Computed values

Compound & Space group & Theory & Result \\
\hline
tetragonal As1 Ge1 Ni14 & P4/mmm & DFT (r2SCAN) & absolute value of the nuclear quadrupole coupling constant of arsenic 9.68 MHz; highest As NQR frequency 5.30 MHz \\
monoclinic Al1 Ga1 V3 & C2/m & DFT (r2SCAN) & absolute value of the nuclear quadrupole coupling constant of aluminum 6.59 MHz; highest Al NQR frequency 1.98 MHz \\